Sr2GaTaO6 (I4/m)
functional: a search for surface states (r2SCAN)
remark: may differ on a face or cut of like energy
computed extent of occupied surface states into the band gap: 0.86 eV